## niobium tin sulfide NbSn3S8, nanosheet
HSE results
remark: doubtful
work function: 5.83 eV

## Fe2CoNi2 in R-3m, (10-11) surface, 8.6 Å film
BEEF-vdW results
work function: 4.80 eV

## Pt2ZnGe2 in P-3m1, (11-20) surface, 8.6 Å film
LDA results
work function: 4.76 eV

## monoclinic Zn-Al compound ZnAl3 in C2/m, monoclinic, (010) surface, film 8.4 angstroms in thickness
GGA-PBEsol results
work function: 3.92 eV